DFT results

formula	symmetry	case	functional	remark	a_iso(⁷³Ge) [MHz]	⁷³Ge axial hyperfine parameter b (defined by A∥ = a + 2b) [MHz]
zinc-blende Si₀.₅Ge₀.₅	-	Sb dopant on a Si site adjacent to a P dopant on a Ge site, an ordered alloy, charge +1, spin 1/2, about C3v symmetry, nucleus: Ge with 3 Si at 2.38 to 2.39 Å and 1 Sb at 2.61 Å, 4.43 Å from the atom with the most spin, mean of 3 alike	r²SCAN on HSE06 geometries	the isotropic part lacks core polarization	-2.84	-1.72
diamond-cubic Ge	Fd-3m	vacancy of Ge next to interstitial H, at the measured lattice, charge -2, spin 1/2, about Cs symmetry, nucleus: Ge with 3 Ge at 2.47 to 2.54 Å and 1 H at 2.64 Å, with the most spin, mean of 2 alike	r²SCAN on HSE06 geometries	probably depends on the cell's size; sensitive to the k-mesh; the isotropic part lacks core polarization	-154	-6.44
alpha-quartz GeO2	P3121	Al on Ge's site next to a vacancy of O, charge 0, spin 1/2, about C1 symmetry, nucleus: Ge with 3 O at 1.76 to 1.78 Å, with the most spin	r²SCAN on HSE06 geometries	the isotropic part lacks core polarization	-628	-21.5